At the RPBE//r2SCAN+rVV10 level, a neutral In atom on Si's site in clean Si(001)-2x1 with its in-plane lattice constant changed by +3.0% (2.51 nm² simulation cell) (remark: r2SCAN+rVV10 missed its lab check; a bare dimer is flat rather than buckled in some state; a structure isn't fully relaxed; includes a rearrangement of the surface; its electronic state is in doubt; on this stretched face a flat dimer may be lower; the reference has a trapped carrier, so it depends on that one's depth) shows an E_seg(9→3), site below a dimer row, negative = favourable of -0.98 eV.
According to rev-vdW-DF2//r2SCAN+rVV10, a neutral Te atom on Si's site in H-covered Si(001)-2×1, strained by −3.0% in its plane (2.22 nm² cell) (remark: r2SCAN+rVV10 missed its lab check; includes a rearrangement of the surface) has an E_seg(9→3), site below a dimer row, negative = favourable of -0.40 eV.
At the HSE06-D3(BJ)//r2SCAN+rVV10 level, a neutral Te atom on Si's site in clean Si(001)-2×1, with its top two layers of Ge (2.36 nm² cell) (remark: r2SCAN+rVV10 missed its lab check; includes a rearrangement of the surface; its electronic state is in doubt; may include the trapping of the dopant's carrier) shows an E_seg(9→3), site below a dimer row, negative = favourable of -1.34 eV.